DFT results

tantalum platinum selenide TaPtSe$_4$ (space group P2/m) by PBE+D3(BJ) => d$_{min}$(Ta–first shell) 2.564 Å, longest Ta–neighbour distance in the first coordination sphere 2.607 Å